| crystal | system | functional | remark | result |
|---|---|---|---|---|
| (2×1) phase of H-capped Si(001) | reaction GeCl2(g) + H* → GeHCl2* (insertion in a surface bond) at a surface Ge atom next to Ge, simulation box cross-sectional area: 2.36 nm2 | transition-state theory on HSE06-D3(BJ)//r²SCAN+rVV10 with a CCSD(T) cluster correction | not checked against measurements | log10 of the rate constant of crossing the barrier in s⁻¹ (from the adsorbed state, 800 °C) 6.9; log10 of the rate constant of crossing the barrier in s⁻¹ (from the adsorbed state, 1000 °C) 7.8 |
| Si(110) with a single hydrogen atom chemisorbed on each first-layer silicon atom | etch step (*Si)(*SiH)2SiH + HF(g) + H2O(g) → (*Si)(*SiH)SiHF + *SiH2 + H2O(g) (HF breaking the Si-Si chain bond, with H2O as the proton's relay), simulation box with 1.25 nm² in-plane area | transition-state theory on RPBE//r²SCAN+rVV10 | r2SCAN+rVV10 missed its lab check on barriers; a lower path may exist | log10 of the rate constant of crossing the barrier in s⁻¹ (from the adsorbed state, 25 °C) -24.9 |
| amorphous SiO2 surface with an OH density of 4.1 nm⁻² | reaction O-H* + O-HfCl3* → (O)2HfCl2* + HCl (later ligand exchange; following O-H* + HfCl4 → O-HfCl3* + HCl; the grafted Hf is bonded to one O and one OH of the surface), slab model with a 1.45 nm² lateral cell | transition-state theory on rev-vdW-DF2//r²SCAN+rVV10 | r2SCAN+rVV10 missed its lab check on barriers; a higher saddle may lie on the way; one patch of a glass that a learned potential made; the products lie above the transition state | log10 of the rate constant of crossing the barrier in s⁻¹ (100 °C) 8.6; log10 of the rate constant of crossing the barrier in s⁻¹ (200 °C) 9.7; log10 of the rate constant of crossing the barrier in s⁻¹ (300 °C) 10.5; log10 of the rate constant of crossing the barrier in s⁻¹ (400 °C) 11.0 |